Computed values

## Zr (P63/mmc, hexagonal), slip by 1/3[2-1-10] on (0001)
DFT (r2SCAN) results
remark: not checked against measurements
γ_usf with in-plane atomic positions held fixed and relaxation along the plane normal: 483 mJ/m²
position of the unstable stacking fault as a fraction of the slip vector (normal relaxation only): 0.5
peak restoring shear stress from the GSFE curve, normal-only relaxation: 5.34 GPa

## AlN (P63mc, hexagonal), slip by 1/3[-1-123] on (11-22), interplanar spacing 1.01 Å at the slip plane
LDA on r²SCAN geometries results
remark: not checked against measurements
γ_usf with in-plane atomic positions held fixed and relaxation along the plane normal: 3898 mJ/m²

## CdTe (F-43m, cubic), slip by 1/2[110] on (001), interplanar spacing 1.64 Å at the slip plane
HSE06 on r²SCAN geometries results
remark: not checked against measurements
γ_usf with in-plane atomic positions held fixed and relaxation along the plane normal: 1057 mJ/m²

## CoAl (Pm-3m, cubic), slip by 1/2[1-11] on (110), εxx = εyy = −2%, with x and y in the plane
RPBE on r²SCAN geometries results
remark: not checked against measurements
unstable stacking fault energy γ_usf with in-plane relaxation also allowed: 1155 mJ/m²

## ZnO (P63mc, hexagonal), slip by 1/3[-12-10] on (10-10), interplanar spacing 1.87 Å at the slip plane, free-hole concentration 2×10²⁰ cm⁻³
PBEsol on r²SCAN geometries results
remark: not checked against measurements
γ_usf with in-plane atomic positions held fixed and relaxation along the plane normal: 1096 mJ/m²

## TiC (Fm-3m, cubic), slip by 1/2[1-10] on (110), εxx = εyy = −2%, with x and y in the plane
RPBE on r²SCAN geometries results
remark: not checked against measurements
γ_usf with in-plane atomic positions held fixed and relaxation along the plane normal: 2360 mJ/m²

## TiAl (P4/mmm), slip by 1/2[1-10] on (111), under 2% tensile biaxial strain in the plane
PBEsol on r²SCAN geometries results
remark: not checked against measurements
γ_usf with in-plane atomic positions held fixed and relaxation along the plane normal: 935 mJ/m²

## TiB2 (P6/mmm, hexagonal), slip by 1/3[2-1-10] on (01-11), interplanar spacing 1.35 Å at the slip plane
PBEsol on r²SCAN geometries results
remark: not checked against measurements
γ_usf with in-plane atomic positions held fixed and relaxation along the plane normal: 4951 mJ/m²

## ZnSe (F-43m), slip by 1/2[110] on (001), between atomic planes 1.42 Å apart
LDA on r²SCAN geometries results
remark: not checked against measurements
γ_usf with in-plane atomic positions held fixed and relaxation along the plane normal: 1712 mJ/m²

## Ti (P63/mmc, hexagonal), slip by 1/3[2-1-10] on (0001)
DFT (r2SCAN) results
remark: not checked against measurements; this method probably overstates the magnetism; the true top may lie between two points
unstable stacking fault energy γ_usf with in-plane relaxation also allowed: 449 mJ/m²
position of the unstable stacking fault as a fraction of the slip vector (normal and lateral relaxation): 0.36

## PdGe (Pnma, orthorhombic), slip by [100] on (010), spacing of the two atomic layers either side of the cut: 1.78 Å, lattice constants in the order b < a < c
DFT (r2SCAN) results
remark: not checked against measurements
γ_usf with in-plane atomic positions held fixed and relaxation along the plane normal: 1227 mJ/m²
position of the unstable stacking fault as a fraction of the slip vector (normal relaxation only): 0.34
peak restoring shear stress from the GSFE curve, normal-only relaxation: 11.48 GPa

## NbSi2 (P6222, hexagonal), slip by 1/3[2-1-10] on (01-10), interplanar spacing 0.66 Å at the slip plane
LDA on r²SCAN geometries results
remark: not checked against measurements
γ_usf with in-plane atomic positions held fixed and relaxation along the plane normal: 2932 mJ/m²

## Ta (Im-3m), slip by 1/2[1-11] on (110), under 3% compressive strain along the plane's normal, counting the work against that constant stress
RPBE on r²SCAN geometries results
remark: not checked against measurements
γ_usf with in-plane atomic positions held fixed and relaxation along the plane normal: 824 mJ/m²

## BN (P63mc, hexagonal), slip by 1/3[-12-10] on (10-10), interplanar spacing 1.47 Å at the slip plane
LDA on r²SCAN geometries results
remark: not checked against measurements; the true top may lie between two points
unstable stacking fault energy γ_usf with in-plane relaxation also allowed: 4725 mJ/m²

## InAs (F-43m), slip by 1/2[1-10] on (111), in the shuffle set, with 10×10²⁰ free electrons per cm³
LDA on r²SCAN geometries results
remark: not checked against measurements
unstable stacking fault energy γ_usf with in-plane relaxation also allowed: 472 mJ/m²

## InSb (F-43m, cubic), slip by 1/6[11-2] on (111), glide-set slip
DFT (r2SCAN) results
remark: not checked against measurements
γ_usf with in-plane atomic positions held fixed and relaxation along the plane normal: 912 mJ/m²
position of the unstable stacking fault as a fraction of the slip vector (normal relaxation only): 0.5
peak restoring shear stress from the GSFE curve, normal-only relaxation: 11.20 GPa
generalised stacking fault energy at complete slip, with relaxation restricted to the normal direction: 35.1 mJ/m²

## Ge (Fd-3m, cubic), slip by 1/2[1-10] on (111), shuffle-set slip, εzz = −3% (z along the slip-plane normal), with the work term for the corresponding constant stress
LDA on r²SCAN geometries results
remark: not checked against measurements
unstable stacking fault energy γ_usf with in-plane relaxation also allowed: 1149 mJ/m²

## Pd (Fm-3m, cubic), slip by 1/6[11-2] on (111)
PBEsol on r²SCAN geometries results
remark: not checked against measurements
γ_usf with in-plane atomic positions held fixed and relaxation along the plane normal: 254 mJ/m²
generalised stacking fault energy at complete slip, with relaxation restricted to the normal direction: 165 mJ/m²

## ZrN (Fm-3m, cubic), slip by 1/2[1-10] on (111)
RPBE on r²SCAN geometries results
remark: not checked against measurements
unstable stacking fault energy γ_usf with in-plane relaxation also allowed: 1383 mJ/m²

## SiC (P63mc, hexagonal), slip by 1/3[1-100] on (0001), 6H polytype, glide set, p = 10×10²⁰ cm⁻³ (free holes)
LDA on r²SCAN geometries results
remark: not checked against measurements
γ_usf with in-plane atomic positions held fixed and relaxation along the plane normal: 2556 mJ/m²
generalised stacking fault energy at complete slip, with relaxation restricted to the normal direction: 2.2 mJ/m²

## GaAs (P63mc, hexagonal), slip by 1/3[-12-10] on (10-10), interplanar spacing 2.31 Å at the slip plane
HSE06 on r²SCAN geometries results
remark: not checked against measurements
γ_usf with in-plane atomic positions held fixed and relaxation along the plane normal: 1281 mJ/m²

## Pb (Fm-3m), slip by 1/2[1-10] on (111)
RPBE on r²SCAN geometries results
remark: not checked against measurements
unstable stacking fault energy γ_usf with in-plane relaxation also allowed: 54.3 mJ/m²

## MgO (Fm-3m), slip by 1/2[1-10] on (110), under 2% compressive biaxial strain in the plane
HSE06 on r²SCAN geometries results
remark: not checked against measurements
γ_usf with in-plane atomic positions held fixed and relaxation along the plane normal: 1219 mJ/m²

## AlAs (F-43m, cubic), slip by 1/6[11-2] on (111), slip between the narrowly spaced planes (glide set), 2×10²⁰ conduction electrons per cubic centimetre
DFT (r2SCAN) results
remark: not checked against measurements
γ_usf with in-plane atomic positions held fixed and relaxation along the plane normal: 1339 mJ/m²
position of the unstable stacking fault as a fraction of the slip vector (normal relaxation only): 0.5
peak restoring shear stress from the GSFE curve, normal-only relaxation: 18.80 GPa
generalised stacking fault energy at complete slip, with relaxation restricted to the normal direction: 32.6 mJ/m²